First-principles data

[a model fitted to full electron-phonon transport (PBEsol, on bands fitted to HSE06's, with spin-orbit coupling)] InSbSe3 (space group Pnma): peak power factor with electrons = 9 μW/(cm K²)
[a model fitted to full electron-phonon transport (PBEsol, on bands fitted to HSE06's)] BaZn2P2 (space group P-3m1), carriers: electrons: peak power factor with electrons = 25 μW/(cm K²)